Task: estimate the DFT (r2SCAN) result for orthorhombic BaCa2Ni3Sn3Ge6 (Fmm2).
Answer: average distance between Ca and its 17 nearest neighbours 3.414 Å